{"compound": "Cr1 Se6 Ti3", "space_group": "R-3", "method": "DFT-r2SCAN", "density of states at the Fermi level [per eV per atom]": 0.48}
{"compound": "Ge1 La8 Sb5", "space_group": "I-4", "method": "r2SCAN+rVV10", "density of states at the Fermi level [per eV per atom]": 1.09}
{"compound": "Nb2V3Mn", "space_group": "R-3m", "method": "DFT-r2SCAN", "density of states at the Fermi level [per eV per atom]": 0.43}
{"compound": "Ni1 Ti5 Zn4", "space_group": "P4/mmm", "method": "DFT-r2SCAN", "density of states at the Fermi level [per eV per atom]": 0.69}